{"formula": "alpha-quartz SiO2(0001) carrying 9.7 geminal silanols per square nanometre", "case": "band of the O-H stretch of hydrogen-bonded OH bonded to Si (the higher in wavenumber of 2 such; one mode per cell) at the reacting site before the step O-H* + SiMe3(NMe2) → O-SiMe3* + HNMe2, 1.4 nm² surface cell", "xc": "r2SCAN+rVV10", "remark": "such values missed their lab check in r2SCAN+rVV10", "harmonic wavenumber [cm-1]": 3568, "harmonic wavenumber with D in place of H [cm-1]": 2600}
{"formula": "AlN(10-10) surface with each top-layer Al capped by one NH2 and each top-layer N by one H", "case": "band of the Al-N stretch of NH2 bonded to Al (mixed with the motion of the slab's own bonds; the lower in wavenumber of 2 such; 5 modes per cell) at the reacting site before the step N-H* + HfCl4 → N-HfCl3* + HCl, 0.9 nm² surface cell", "xc": "rev-vdW-DF2", "harmonic wavenumber (intensity-weighted mean) [cm-1]": 691}
{"formula": "W(110) with no preadsorbed species", "case": "band of the skeletal bend at C bonded to three C and Ru (mixed with the rock of CH3 bonded to C; the highest in wavenumber of 3 such; one mode per cell) at the reacting site after the step Ru(dmbd)(CO)3 → Ru(dmbd)(CO)2* + CO* (dmbd = 2,3-dimethylbutadiene), 1.1 nm² surface cell", "xc": "rev-vdW-DF2", "remark": "such values missed their lab check in r2SCAN+rVV10; the product may have lower forms", "harmonic wavenumber [cm-1]": 575}
{"formula": "otherwise H-terminated Si(001)-2×1", "case": "band of the rock of CH3 bonded to Si (2 modes per cell) at the reacting site after the step SiH3CH3(g) → SiH3* + CH3* (at the two atoms of one dimer (bare Si and bare Ge)), 2.4 nm² surface cell", "xc": "rev-vdW-DF2", "remark": "the product may have lower forms", "harmonic wavenumber (intensity-weighted mean) [cm-1]": 763}
{"formula": "β-Si3N4(0001) with 6.0 NH2 and 6.0 NH per nm²", "case": "band of the symmetric N-C stretch of CH3 bonded to N (3 modes per cell) at the reacting site after the step N-H* + Hf(NMe2)4 → N-Hf(NMe2)3* + HNMe2, 1.5 nm² cell", "xc": "r2SCAN+rVV10", "remark": "such values missed their lab check in r2SCAN+rVV10; the product may have lower forms", "harmonic wavenumber (intensity-weighted mean) [cm-1]": 971, "harmonic wavenumber with D in place of H [cm-1]": 834}
{"formula": "Ir(111) with no preadsorbed species", "case": "band of the Ir-O stretch of O bonded to Ir and Mo (one mode per cell) at the reacting site after the step MoOCl4 → MoOCl3* + Cl*, 1.0 nm² surface cell", "xc": "rev-vdW-DF2", "remark": "such values missed their lab check in r2SCAN+rVV10; the product may have lower forms", "harmonic wavenumber [cm-1]": 398}
{"formula": "hydroxylated α-Al2O3(0001) (15.3 bridging OH/nm²)", "case": "band of the antisymmetric deformation of CH3 bonded to Si (6 modes per cell) at the reacting site before the step O-SiMe3* + ZnEt2 → O-ZnEt* + SiMe3Et (earlier: SiMe3(NMe2) binds at O-H and loses NMe2 as HNMe2), 1.4 nm² surface cell", "xc": "r2SCAN+rVV10", "remark": "such values missed their lab check in r2SCAN+rVV10", "harmonic wavenumber (intensity-weighted mean) [cm-1]": 1485, "harmonic wavenumber with D in place of H [cm-1]": 1071}
{"formula": "hydroxylated m-HfO2(-111) surface (OH coverage: 2.3 nm⁻² terminal, 2.3 nm⁻² bridging)", "case": "band of the rock of CH2 bonded to Al and C (mixed with the Al-C stretch of CH2 bonded to Al and C; the lower in wavenumber of 2 such; one mode per cell) at the reacting site after the step O-H* + AlEt3 → O-AlEt2* + C2H6, 1.3 nm² surface cell", "xc": "rev-vdW-DF2", "remark": "such values missed their lab check in r2SCAN+rVV10; the product may have lower forms", "harmonic wavenumber [cm-1]": 539}
{"formula": "4H-SiC", "case": "Mg-Ga pair (MgSi–GaSi), 4H polytype, charge 0, Cs symmetry, local vibrational mode: the highest of 3, mostly of atoms other than the defect's Mg, in a phonon gap", "xc": "PBEsol at r2SCAN's lattice", "remark": "its lab check passed, but had no case like this", "harmonic wavenumber [cm-1]": 654}
{"formula": "Mo(110) with no preadsorbed species", "case": "band of the C-C stretch of CH3 bonded to C (one mode per cell) at the reacting site before the step Et* → CH2=CH2* + H* (earlier: Et is adsorbed alone), 1.1 nm² surface cell", "xc": "rev-vdW-DF2", "remark": "such values missed their lab check in r2SCAN+rVV10", "harmonic wavenumber [cm-1]": 949}
{"formula": "rock salt MgO", "case": "F-B pair (FO–BMg), charge +2, Cs symmetry, local vibrational mode: the 2nd highest of 4", "xc": "RPBE at r2SCAN's lattice", "remark": "its lab check passed, but had no case like this", "harmonic wavenumber [cm-1]": 1123}
{"formula": "amorphous InGaZnO4 with 6.9 OH per nm²", "case": "band of the Ga-O stretch of OH bonded to Ga (one mode per cell) at the reacting site after the step O-Si(SiCl3)Cl2* + H2O → O-Si(SiCl3)Cl(OH)* + HCl (earlier: Si2Cl6 binds at O-H and loses Cl as HCl; SiCl3 = trichlorosilyl), 1.2 nm² cell", "xc": "PBEsol", "remark": "such values missed their lab check in r2SCAN+rVV10; one small patch, and a learned potential made the glass; another conformer than in r2SCAN+rVV10; the product may have lower forms", "harmonic wavenumber [cm-1]": 565}
{"formula": "Ru(0001) covered by a quarter monolayer of hcp-hollow O in a (2×2) structure", "case": "band of the C-C stretch of CH bonded to two C and Ru (mixed with the bend of CH bonded to two C and Ru; skeletal bend at Ru bonded to two C and 9 Ru; the 4th highest in wavenumber of 4 such; one mode per cell) at the reacting site after the step RuCp2 → Ru(C5H5)* + C5H5*, 1.0 nm² surface cell", "xc": "PBEsol", "remark": "such values missed their lab check in r2SCAN+rVV10; the product may have lower forms", "harmonic wavenumber [cm-1]": 991}